Calculated properties

We ran B3LYP-D4/C-PCM on TS2 for Y–O cleavage in Y(OH)F(H2O)-OY(OH)2(H2O) (Y2O3 cluster model) by F⁻ in water (3 further explicit waters, etchant at 1 mol/L, a path on which the metal first binds the new group; at this point: Y-O breaks and H transfer) and found that its length of the Y–O bond to the leaving group is 2.627 Å and its modulus of the imaginary frequency ωi is 718 1/cm.

When the third intermediate in the aqueous cleavage of the Y-O bond of YCl2(H2O)-OY(OH)2(H2O) (a cluster model of Y2O3) by H3PO4 (3 further explicit waters, etchant at 1 mol/L, a path on which the metal first binds the new group; at this point: with the bond whole and a new group other than water on the metal) is calculated with B3LYP-D4/C-PCM, the length of the Y–O bond to the leaving group is 2.510 Å.